compound  symmetry  case  method  result
tetragonal VNi₂Zn  P4/mmm  -  SCAN+rVV10  formation energy per atom -0.24 eV/atom
Pt3Cu2Ge  Cmmm  -  MACE-MPA-0 (machine-learned potential)  formation energy per atom -0.27 eV/atom
orthorhombic Ga₃N₂As  Imm2  -  r2SCAN meta-GGA  N(E) within ~0.4 eV of E_F 0.036 states/eV per atom; highest phonon frequency at q = 0 for the cell used in the calculation 599.9 1/cm
trigonal InGaAlN₃  P3m1  -  vdW-DF-C09  m_e* 0.13 m₀
Zr2TiRh  P4/mmm  -  DFT (PBEsol)  volume 18.2 Å³ per atom
Sn7Si9  R3m  -  PET-OMAD-S (machine-learned potential)  lowest zone-center optical phonon frequency (negative if imaginary) 20.73 1/cm
rhombohedral Mo₂O₃  R3̄c  +0.5% axial strain in the [112̄0] direction  r2SCAN meta-GGA  lowest zone-center optical phonon frequency (negative if imaginary) 236.6 1/cm
monoclinic GeTiO₄  P2/c  cell parameters taken from GeSiO₄  B1WC  calculated energy band gap 4.14 eV